| Crystal | Symmetry | Functional | Density of states N(E) averaged over approximately E_F ± 0.2 eV [states/eV per atom] |
|---|---|---|---|
| TiLuSO6 | P312 | revPBE | 0.487 |